Simulation summary

Formula, Symmetry, System, Method, Remark, Result
Pt2PdAl, P4/mbm, "Hg substituting for Al, 1 in 8", DFT-r2SCAN, -, density of states within about 0.4 eV of the Fermi level 0.540 states/eV per atom
Rh2Ga5, C2/c, "(001) surface, 10.7 Å film", HISS, -, calculated band gap 0.00 eV
In7N6As, "P1, #1", "V_In^0 defect (site 5 of 7), calculated in a cell of 28 atoms", r2SCAN-L, -, density of states within about 0.4 eV of the Fermi level 0.259 states/eV per atom
kotulskite (PdTe), P63/mmc, "Li substituting for Pd, 1 in 16", vdW-DF3-opt1, -, density of states within about 0.4 eV of the Fermi level 0.517 states/eV per atom
Nb12Al3Sn, Pmmm, "neutral Nb vacancy (site 5 of 5), 32-atom cell, from the pure elements", DFT (LDA), doubtful: it includes the strain energy of another functional's geometry, formation energy 2.61 eV
Be3HgMgZnTe6, "Cm, #8", -, DFT-PBEsol, doubtful, electron effective mass 0.40 electron masses
Pt2CuAl, "P4/mmm, #123", "Mn_Pt defect, 1 in every 16 substituted", HISS, -, density of states within about 0.4 eV of the Fermi level 0.172 states/eV per atom; spin polarisation near the Fermi level -6.53 %; net spin moment of the cell 4.613 μB; largest spin moment on one atom 4.421 μB
(001)-oriented V3Ru surface, "Cmcm, #63", 8.4 Å thick, WC, -, density of states within about 0.2 eV of the Fermi level 1.081 states/eV per atom
filled skutterudite LaRu4As12, "Im-3, #204", -, HSE12, -, density of states within about 0.4 eV of the Fermi level 0.230 states/eV per atom
(100)-oriented ordered AlP0.8Sb0.2 surface, "I-4, #82", 4.4 Å thick, DFT-PBEsol, -, electron affinity 5.01 eV
fluorite-type nickel disilicide, -, -, DFT (LDA), -, density of states within about 0.2 eV of the Fermi level 0.296 states/eV per atom; mean Fermi velocity 6.778 10⁵ m/s
Li2EuGeS4, "I-42m, #121", "Pb_Li defect, 1 in every 8 substituted", DFT-PBEsol, -, lattice constant a 6.638 Å; lattice constant c 7.349 Å; mean distance from the doped site to its 4 nearest neighbours 2.804 Å; change in volume per atom 2.953 %
(100)-oriented SrScAs surface, "P4/nmm, #129", 19.1 Å thick, PET-OMat-S (machine-learned potential), -, surface energy 0.64 J/m²
Zr2V3IrGa2, Imm2, -, mBEEF, doubtful: it includes the strain energy of another functional's geometry, energy of mixing from Zr5IrGa2 and V5IrGa2 in the I4/mmm structure 94.53 meV/atom
Nd2Fe2O3Se2, I4/mmm, "(100) surface, 3.9 Å film", PET-OMat-S (machine-learned potential), -, surface energy 0.67 J/m²
(11-20)-oriented AuCu5Sn6 surface, "R-3, #148", 10.8 Å thick, DFT-PBEsol, -, density of states within about 0.2 eV of the Fermi level 0.424 states/eV per atom
SnSi5C6, "P-4m2, #115", "Ga_Sn defect, 1 in every 4 substituted", PET-OMAD-S (machine-learned potential), -, substitution energy -0.80 eV
PdAuAl4, "P4/mmm, #123", -, DFT-PBEsol, -, lowest optical phonon at the zone centre (negative if imaginary) 106.3 cm⁻¹
NaAlSn2O6, "R3, #146", -, DFT (LDA), -, formation energy -2.31 eV per atom
K2CuO2, "I4/mmm, #139", -, DFT-r2SCAN, -, calculated band gap 0.00 eV
BaAu3Si, C2/m, "neutral Ba-on-Au antisite (8-fold site), 30-atom cell", DFT-HSE06, -, density of states within about 0.4 eV of the Fermi level 0.369 states/eV per atom
L12 TiCo3, Pm-3m, -, DFT-PBEsol, doubtful: the cell isn't fully relaxed, density of states within about 0.4 eV of the Fermi level 1.393 states/eV per atom; spin polarisation near the Fermi level -15.53 %; largest spin moment on one atom 0.309 μB
Ga2AlNAs2, "P3m1, #156", -, HSEsol, -, density of states within about 0.4 eV of the Fermi level 0.054 states/eV per atom
ReSeTe, -, freestanding sheet, DFT-PBEsol, -, ionization energy 4.85 eV